Calculated properties

Ca<sub>3</sub>Sr<sub>2</sub>Si<sub>7</sub> [P-62m, hexagonal] by r²SCAN => real permittivity ε′ at 633 nm 9.7, imaginary part of the dielectric function at 633 nm 8.8
Pd<sub>2</sub>CaSb<sub>2</sub> [I4/mmm, tetragonal] by r²SCAN => real permittivity ε′ at 633 nm -1.2, imaginary part of the dielectric function at 633 nm 13
Ga<sub>3</sub>NbTi<sub>2</sub> [Cmmm, orthorhombic] by r²SCAN => real permittivity ε′ at 633 nm 1.5, imaginary part of the dielectric function at 633 nm 17
Zn<sub>9</sub>Cu<sub>2</sub>Sc<sub>3</sub> [Immm, orthorhombic] by r²SCAN => real permittivity ε′ at 633 nm -11, imaginary part of the dielectric function at 633 nm 12
InBi<sub>3</sub>Te<sub>4</sub> [I4/mmm, tetragonal] by r2SCAN+rVV10 => real permittivity ε′ at 633 nm -13, imaginary part of the dielectric function at 633 nm 19
RuWB [C2/m, monoclinic] by r²SCAN => real permittivity ε′ at 633 nm 15, imaginary part of the dielectric function at 633 nm 26
TiCu2Ga3 [Cmmm] by r²SCAN => real permittivity ε′ at 633 nm 6.2, imaginary part of the dielectric function at 633 nm 22
BiAg<sub>4</sub>P<sub>10</sub> [R3m, rhombohedral] by r²SCAN => real permittivity ε′ at 633 nm 11, imaginary part of the dielectric function at 633 nm 7.5
RhZrB<sub>4</sub> [Pbam, orthorhombic] by r²SCAN => real permittivity ε′ at 633 nm 4.7, imaginary part of the dielectric function at 633 nm 17
GaCuPd<sub>2</sub> [I4/mmm, tetragonal] by r²SCAN => real permittivity ε′ at 633 nm -5.7, imaginary part of the dielectric function at 633 nm 15
NiCoNb<sub>4</sub> [I422, tetragonal] by r²SCAN => real permittivity ε′ at 633 nm -6.3, imaginary part of the dielectric function at 633 nm 29
In<sub>3</sub>AgMg<sub>4</sub> [P4/mmm, tetragonal] by r²SCAN => real permittivity ε′ at 633 nm -32, imaginary part of the dielectric function at 633 nm 14
BiCaO<sub>3</sub> [R-3, rhombohedral] by r²SCAN => real permittivity ε′ at 633 nm 5.0, imaginary part of the dielectric function at 633 nm 0.01
TiNb3Sn2B2 [P3m1] by r²SCAN => real permittivity ε′ at 633 nm 9.3, imaginary part of the dielectric function at 633 nm 16
Au<sub>6</sub>HfMg<sub>5</sub> [Immm, orthorhombic] by r²SCAN => real permittivity ε′ at 633 nm -19, imaginary part of the dielectric function at 633 nm 15
ZnGa2Al4 [R-3m] by r²SCAN => real permittivity ε′ at 633 nm -59, imaginary part of the dielectric function at 633 nm 27